crystal  symmetry  system  functional  remark  result
SeZn  -  iridium at the zinc position (Ir_Zn), atoms exchanged with reservoirs of the pure elements  rev-vdW-DF2 with HSE06 band edges  not checked against measurements  defect formation energy at mid-gap 3.78 eV; preferred defect charge q with the electron chemical potential at mid-gap 0.00 e
MgSe₄Zn₃  P4̄3m, no. 215  barium at the zinc position (Ba_Zn), ordered alloy, chemical potentials referenced to the elemental phases  rev-vdW-DF2 with HSE06 band edges  not converged with the cell's size; not checked against measurements  defect formation energy at mid-gap -0.88 eV; preferred defect charge q with the electron chemical potential at mid-gap 0.00 e
Al₃As₄In  P4̄3m, no. 215  lanthanum at the aluminum position (La_Al), ordered alloy, chemical potentials referenced to the elemental phases  r2SCAN with HSE06 band edges  not converged with the cell's size; not checked against measurements  defect formation energy at mid-gap -0.06 eV; preferred defect charge q with the electron chemical potential at mid-gap 0.00 e
zircon (O₄SiZr)  -  nickel at the silicon position (Ni_Si), atoms exchanged with reservoirs of the pure elements  r2SCAN with HSE06 band edges  not checked against measurements  defect formation energy at mid-gap 7.23 eV; preferred defect charge q with the electron chemical potential at mid-gap -1 e
B-Nb₂O₅  -  iridium at the niobium position (Ir_Nb), atoms exchanged with reservoirs of the pure elements  r2SCAN with HSE06 band edges  not checked against measurements  defect formation energy at mid-gap 8.19 eV; preferred defect charge q with the electron chemical potential at mid-gap 0.00 e
Al₃GaP₄  P4̄3m, no. 215  sulfur at the phosphorus position (S_P), ordered alloy, chemical potentials referenced to the elemental phases  rev-vdW-DF2 with HSE06 band edges  not checked against measurements  defect formation energy at mid-gap -0.59 eV; preferred defect charge q with the electron chemical potential at mid-gap 1 e
MgZn7Se8  F-43m  Pt on Mg's site, an ordered alloy, with the pure elements as reservoirs  HSE06 hybrid DFT  a hybrid suits this metal reservoir poorly; not checked against measurements  defect formation energy at mid-gap 3.78 eV; preferred defect charge q with the electron chemical potential at mid-gap 0.00 e; E_form at the VBM (q = +1) 3.07 eV; E_form at the VBM (q = 0) 3.78 eV; E_form at the VBM (q = -1) 5.51 eV; E_form at the VBM (q = -2) 8.00 eV
cubic CaF₂  -  carbon at the fluorine position (C_F), atoms exchanged with reservoirs of the pure elements  HSE06 hybrid DFT  not checked against measurements  defect formation energy at mid-gap 11.12 eV; preferred defect charge q with the electron chemical potential at mid-gap 1 e; E_form at the VBM (q = +3) -1.36 eV; E_form at the VBM (q = +2) 2.30 eV; E_form at the VBM (q = +1) 6.40 eV; E_form at the VBM (q = -1) 18.17 eV
YAG (Y3Al5O12)  Ia-3d  vanadium (V, which isn't a vacancy) on Al's site, on the 16a site with 6 O neighbours at a mean 1.92 Å, with the pure elements as reservoirs  HSE06 hybrid DFT  a hybrid suits this metal reservoir poorly; not checked against measurements  defect formation energy at mid-gap 0.84 eV; preferred defect charge q with the electron chemical potential at mid-gap 0.00 e; E_form at the VBM (q = +2) -3.24 eV; E_form at the VBM (q = +1) -1.93 eV; E_form at the VBM (q = 0) 0.84 eV; E_form at the VBM (q = -1) 5.91 eV
cubic La2O3  Ia-3  interstitial Au, with the pure elements as reservoirs  rev-vdW-DF2 with HSE06 band edges  a lower state may be missing; not checked against measurements  defect formation energy at mid-gap 2.98 eV; preferred defect charge q with the electron chemical potential at mid-gap 1 e
alpha-As2Te3  C2/m  interstitial Pd, with the pure elements as reservoirs  HSE06 hybrid DFT  a lower state may be missing; a hybrid suits this metal reservoir poorly; not checked against measurements  defect formation energy at mid-gap -0.22 eV; preferred defect charge q with the electron chemical potential at mid-gap 0.00 e; E_form at the VBM (q = +2) -0.46 eV; E_form at the VBM (q = +1) -0.38 eV; E_form at the VBM (q = 0) -0.22 eV
HfO₄Zr  Cmmm, no. 65  calcium at the hafnium position (Ca_Hf), atoms exchanged with reservoirs of the pure elements  r2SCAN with HSE06 band edges  not checked against measurements  defect formation energy at mid-gap 3.38 eV; preferred defect charge q with the electron chemical potential at mid-gap -2 e
MgO₂Zn  Pmc2₁, no. 26  zirconium at the zinc position (Zr_Zn), ordered alloy, chemical potentials referenced to the elemental phases  r2SCAN with HSE06 band edges  an unsure finite-size correction; not checked against measurements  defect formation energy at mid-gap -4.94 eV; preferred defect charge q with the electron chemical potential at mid-gap 2 e
Ge₄SSe₃  P1̄, no. 2  silicon at the germanium position (Si_Ge), ordered alloy, 2i site coordinated by 1 S and 2 Se, average bond length 2.53 Å, elemental reservoirs  r2SCAN+rVV10 with HSE06 band edges  not checked against measurements  defect formation energy at mid-gap 0.43 eV; preferred defect charge q with the electron chemical potential at mid-gap 0.00 e
AlSb  -  platinum interstitial (Ptᵢ), atoms exchanged with reservoirs of the pure elements  rev-vdW-DF2 with HSE06 band edges  a lower state may be missing; not checked against measurements  defect formation energy at mid-gap 0.68 eV; preferred defect charge q with the electron chemical potential at mid-gap 0.00 e
CdTe  -  hafnium at the cadmium position (Hf_Cd), atoms exchanged with reservoirs of the pure elements  rev-vdW-DF2 with HSE06 band edges  not checked against measurements  defect formation energy at mid-gap 0.41 eV; preferred defect charge q with the electron chemical potential at mid-gap 2 e
orthorhombic N₅Ta₃  -  platinum at the tantalum position (Pt_Ta), 8f position, 6-fold N coordination at mean distance 2.09 Å, μi set to the elemental phases  r2SCAN with HSE06 band edges  not checked against measurements  defect formation energy at mid-gap 7.29 eV; preferred defect charge q with the electron chemical potential at mid-gap -1 e
Al₇InN₈  Cm, no. 8  lithium at the aluminum position (Li_Al), ordered compound, not a random alloy, Wyckoff site 2a, 4 × N at d_avg = 1.91 Å, Δμi = 0 for every element i (relative to the pure element)  rev-vdW-DF2 with HSE06 band edges  a lower state may be missing; not checked against measurements  defect formation energy at mid-gap 4.07 eV; preferred defect charge q with the electron chemical potential at mid-gap -2 e
Al2SbAs  P-4m2  O on As's site, an ordered alloy, with the pure elements as reservoirs  r2SCAN+rVV10 with HSE06 band edges  not checked against measurements  defect formation energy at mid-gap -1.25 eV; preferred defect charge q with the electron chemical potential at mid-gap 1 e
Mg3CdTe4  P-43m  Sb on Cd's site, an ordered alloy, with the pure elements as reservoirs  HSE06 hybrid DFT  not checked against measurements  defect formation energy at mid-gap 2.31 eV; preferred defect charge q with the electron chemical potential at mid-gap 1 e; E_form at the VBM (q = +2) 0.71 eV; E_form at the VBM (q = +1) 0.93 eV; E_form at the VBM (q = 0) 2.62 eV; E_form at the VBM (q = -1) 4.74 eV
rhombohedral AlLaO₃  -  cerium at the aluminum position (Ce_Al), atoms exchanged with reservoirs of the pure elements  HSE06 hybrid DFT  a hybrid suits this metal reservoir poorly; not checked against measurements  defect formation energy at mid-gap 1.98 eV; preferred defect charge q with the electron chemical potential at mid-gap 1 e; E_form at the VBM (q = +1) -0.76 eV; E_form at the VBM (q = 0) 3.42 eV
BiSbTe₃  P2/m, no. 10  tungsten interstitial (Wᵢ), chemically ordered alloy, growth conditions giving the lowest formation energy, Δμ(W) = 0 eV with respect to elemental W  r2SCAN+rVV10 with HSE06 band edges  an unsure finite-size correction; a lower state may be missing; not checked against measurements  defect formation energy at mid-gap 2.90 eV
quartz-type germania  -  substitutional Gd on the Ge site, with the pure elements as reservoirs  rev-vdW-DF2 with HSE06 band edges  not converged with the cell's size; the guest's 4f shell is frozen; not checked against measurements  defect formation energy at mid-gap -2.00 eV; preferred defect charge q with the electron chemical potential at mid-gap -1 e
rock-salt PbSe  -  hydrogen at the selenium position (H_Se), atoms exchanged with reservoirs of the pure elements  HSE06 hybrid DFT  not checked against measurements  defect formation energy at mid-gap 2.20 eV; preferred defect charge q with the electron chemical potential at mid-gap 1 e; E_form at the VBM (q = +1) 1.84 eV
InAl3P4  P-43m  Pb on In's site, an ordered alloy, with the pure elements as reservoirs  r2SCAN with HSE06 band edges  not checked against measurements  defect formation energy at mid-gap 1.44 eV; preferred defect charge q with the electron chemical potential at mid-gap 1 e
tetragonal BaO₃Ti  P4mm, no. 99  vanadium at the barium position, atoms exchanged with reservoirs of the pure elements  r2SCAN with HSE06 band edges  the perfect host is probably unstable at 0 K; not checked against measurements  defect formation energy at mid-gap 1.50 eV; preferred defect charge q with the electron chemical potential at mid-gap 3 e
InAlP2  P-4m2  N on P's site, with the pure elements as reservoirs  HSE06 hybrid DFT  not checked against measurements  defect formation energy at mid-gap 0.95 eV; preferred defect charge q with the electron chemical potential at mid-gap 0.00 e; E_form at the VBM (q = 0) 0.95 eV; E_form at the VBM (q = -1) 3.19 eV
rhombohedral Bi₂Se₃  -  erbium at the bismuth position (Er_Bi), atoms exchanged with reservoirs of the pure elements  r2SCAN+rVV10 with HSE06 band edges  the guest's 4f shell is frozen; not checked against measurements  defect formation energy at mid-gap -4.09 eV; preferred defect charge q with the electron chemical potential at mid-gap 0.00 e
Al8SbAs7  F-43m  Pb on Al's site, an ordered alloy, on the 16e site with 4 As neighbours at a mean 2.48 Å, with the pure elements as reservoirs  r2SCAN with HSE06 band edges  not checked against measurements  defect formation energy at mid-gap 1.76 eV; preferred defect charge q with the electron chemical potential at mid-gap 1 e
Ge₄S₃Se  P1̄, no. 2  barium at the germanium position (Ba_Ge), ordered alloy, site 2i, nearest neighbors S ×3, mean distance 2.44 Å, μ set to pure-element values  r2SCAN+rVV10 with HSE06 band edges  not checked against measurements  defect formation energy at mid-gap -3.97 eV; preferred defect charge q with the electron chemical potential at mid-gap 0.00 e
Al₄AsSb₃  P4̄3m, no. 215  germanium at the arsenic position (Ge_As), ordered alloy, chemical potentials referenced to the elemental phases  rev-vdW-DF2 with HSE06 band edges  not checked against measurements  defect formation energy at mid-gap 1.15 eV; preferred defect charge q with the electron chemical potential at mid-gap -1 e
GaAlSb2  P-4m2  Sr on Al's site, an ordered alloy, with the pure elements as reservoirs  r2SCAN+rVV10 with HSE06 band edges  not converged with the cell's size; not checked against measurements  defect formation energy at mid-gap 0.72 eV; preferred defect charge q with the electron chemical potential at mid-gap -1 e